Computed values

With LDA, we obtain for Mn3FeNi2 (P4/mmm, #123) ((110) in-plane biaxial strain of +3%) a density of states N(E) averaged over approximately EF ± 0.2 eV of 1.112 states/eV per atom, a spin polarization P close to the Fermi level of 13.01 % and a largest on-site spin moment of 3.330 Bohr magnetons.